## Hf2Zr2TaNb3Sn4 (space group C2)
r²SCAN results
remark: doubtful: the cell and its end members may not have kept one structure
enthalpy of mixing ΔH$_{mix}$ from the I4mm end members HfZrNb$_2$Sn$_2$ and HfZrTa$_2$Sn$_2$: 0.103 meV atom⁻¹

## monoclinic ordered Hf$_{0.5}$Zr$_{0.5}$Ta$_{0.75}$Nb$_{0.25}$Sn (space group C2, No. 5)
r²SCAN results
remark: doubtful: the cell and its end members may not have kept one structure
enthalpy of mixing ΔH$_{mix}$ from the I4mm end members HfZrNb$_2$Sn$_2$ and HfZrTa$_2$Sn$_2$: 0.117 meV atom⁻¹